RPBE//r2SCAN+rVV10 run on initially clean amorphous HfO2 with 7.5 O atoms per nm² each replaced by 2 F, periodic surface cell, 1.20 nm² in area (remark: a rebuilt layer, which a real surface needn't reach; one patch of a glass that a learned potential made; the slab may be too thin) finished: change in vacuum level on surface modification, aligned to the potential in the slab interior = 1.57 eV
r2SCAN+rVV10 run on Si(100)-(2×1), with one H on each dimer atom, etch step (*Si)2SiBr2 + HBr(g) → (*Si)SiBr3 + *SiH (HBr breaking the Si-Si back bond; once the site has reacted with 1 HBr), 1.18 nm² cell finished: Si-Br distance at the transition state (a bond that the reaction forms) = 3.42 Å, Si-H distance at the transition state (a bond that the reaction forms) = 1.75 Å, scissile Br–H bond length in the transition structure = 2.14 Å, TS bond distance of the Si–Si bond cleaved in the reaction = 2.88 Å, transition-state imaginary frequency ν‡ (lower limit) = 319 cm⁻¹
r2SCAN run on amorphous phase of InGaZnO4 (3 K/ps quench), Zn atom (neighbours O at 1.87, 1.98, 2.02 and 2.43 Å; H at 1.70 Å; nearest metal Zn at 2.80 Å; 1.7 Å from the defect) at an O vacancy holding one H (charge 0; as H on metal; the missing O was bonded to 2 In, 1 Ga and 1 Zn; nearest metals In at 1.6 Å, Ga at 2.3 Å, Zn at 2.3 Å, In at 2.4 Å and Ga at 3.4 Å) (remark: a learned potential made the glass; it may ionize in a larger cell; this form is never the stable one in HSE06) finished: s-like net spin within the atom's PAW radius = 0.005 electrons, p spin population ρ_p inside the atom's PAW sphere = 0.008 electrons, d-orbital spin population in the atom's PAW sphere = 0.005 electrons
ωB97M-V//PBE0-D3(BJ) run on gaseous [MoBr5]2 (remark: a ground state's spin is unsure) finished: ground-state spin multiplicity, M = 2S + 1 = 3
ωB97M-V//ωB97X-D3(BJ) run on e + GeCl2 → Cl + GeCl+ + 2e (dissociative ionization, gas phase) (remark: not checked against measurements) finished: 0 K thermochemical limit for the reaction = 11.38 eV
r2SCAN run on amorphous In-Ga-O with In:Ga = 1:2, O atom (neighbours Ga at 1.86 Å (which has 4 O), Ga at 1.86 Å (3 O), Ga at 1.95 Å (5 O); 2.84 Å from the defect) at an O vacancy (charge +1; the missing O was bonded to 3 Ga; nearest metals Ga at 1.9 Å, Ga at 2.0 Å, Ga at 2.5 Å, In at 3.2 Å and Ga at 3.3 Å) (remark: a learned potential made the glass; it may ionize in a larger cell; this form is never the stable one in HSE06) finished: s-like net spin within the atom's PAW radius = 0.007 electrons, p spin population ρ_p inside the atom's PAW sphere = 0.034 electrons
PBE0-D3(BJ)//ωB97X-D3(BJ) run on reactant complex of the gas-phase protolysis MoO2Br2 + (CH3)3CNH2 → MoO2((CH3)3CNH)Br + HBr, singlet state (remark: not checked against measurements) finished: 298 K enthalpy referenced to the isolated reactants = -81.2 kJ mol⁻¹
r2SCAN run on wurtzite ZnS with Ca on 16.7% of the cation sites, stress-free, one quasi-random Zn40Ca8S48 cell (remark: not checked against measurements) finished: static dielectric constant perpendicular to c at fixed strain = 8.41, static k value along c at fixed strain = 9.48, high-frequency relative permittivity ε_∞ perpendicular to c = 5.08, high-frequency dielectric constant parallel to the c axis = 5.16
CCSD(T)//ωB97X-D3(BJ) run on e + GaFBr → Br + GaF+ + 2e (dissociative ionization, gas phase) (remark: not checked against measurements) finished: 0 K thermochemical limit for the reaction = 11.88 eV
r2SCAN run on non-crystalline In–Ga–Zn oxide with [In]:[Ga]:[Zn] = 2:1:1, O atom (bonded to 2 In and 1 Ga; 1.68 Å from the defect) at interstitial H (charge +1; as a hydroxyl; nearest metals Zn at 2.4 Å, In at 2.6 Å, Zn at 2.6 Å, Ga at 2.7 Å and In at 2.8 Å) (remark: not checked against measurements; a learned potential made the glass; includes a lasting rearrangement of the glass; without the cell's charged background, about 0.2 eV higher per unit of positive charge; with the core hole its sign may differ) finished: initial-state chemical shift of the O 1s binding energy from its mean in the defect-free film = 0.09 eV, initial-state O 1s core-level shift (CLS) from the same atom's binding energy in the pristine structure = -0.01 eV
r2SCAN on r2SCAN+rVV10 geometries run on silanol-terminated SiO2 (α-cristobalite, (101) face) with 4.9 single ≡Si–OH sites per nm², adsorbed product of the step Al-O-H* + HfCl4 → Al-O-HfCl3* + HCl (earlier: AlMe3 monomer binds at O-H and loses Me as CH4, then H2O replaces the grafted group's Me with OH, releasing CH4 (twice)), at a coverage of 0.61/nm² (remark: the product may have lower forms) finished: adsorbate-induced VL shift vs. the surface before adsorption = 0.36 eV
PBE0-D3(BJ)//ωB97X-D3(BJ) run on gas-phase dissociative ionization e⁻ + SnMe3(OPh) → SnMe2(OPh)⁺ (rearranged) + CH3 + 2 e⁻ (remark: not checked against measurements) finished: 0 K thermochemical limit for the reaction = 9.31 eV
r2SCAN+rVV10 run on a single Ru adatom on one layer of pseudomorphic Ir on Cu(111) (remark: functionals disagree on its spin; the added element's arrangement is assumed) finished: shortest interatomic distance to Ir at the equilibrium adsorption site (lowest in energy) = 2.40 Å, height above the topmost atom of the clean surface at the most stable adsorption site = 2.54 Å, Bader charge in the most favourable adsorption site = 0.27 e, abs(μ_spin) on the adatom (Hirshfeld, lowest site) = 1.12 μB
r2SCAN+rVV10//rev-vdW-DF2 run on the reaction Ni(CH3N(CH2)CH2CH(CH3)O)(dmap)* → Ni(dmap)* + CH3N(CH2)CH2CH(CH3)O* on Ni-terminated δ-Ni2Si(100) (axes b < a < c), dmap: 1-dimethylamino-2-propoxide (remark: the same calculation in rev-vdW-DF2 missed its lab check; the saddle has no imaginary mode on a rigid slab) finished: reaction barrier measured from the adsorbed reactant = 0.89 eV
BEEF-vdW on rescaled rev-vdW-DF2 geometries run on one Ru atom filling a single Si vacancy in the top atomic layer of the Si-terminated (111) facet of CoSi2, Ru displaced from the lattice site after relaxation (remark: the same calculation in rev-vdW-DF2 missed its lab check on pure metals; the thin clean slab is slightly more stable with its upper planes slid) finished: energy to replace one silicon atom with ruthenium using the elemental solids as reservoirs = 0.01 eV, ΔE_seg (this site minus the equivalent site at 6.1 Å depth) = -0.36 eV
r2SCAN+rVV10 run on clean m-ZrO2(-111), top Zr atom (originally bonded to 6 O) carrying 2 HCOO (the surface has 2 H on its O atoms), periodic surface cell, 1.33 nm² in area (remark: a state may be metastable) finished: Zr Bader charge = 2.70 e, total net charge on the ligands (Bader) = -1.52 e, Zr atom outward displacement = 0.00 Å, shortest Zr–surface bond length = 2.07 Å, CN of Zr to the surface (remaining bonds, excluding ligands) = 5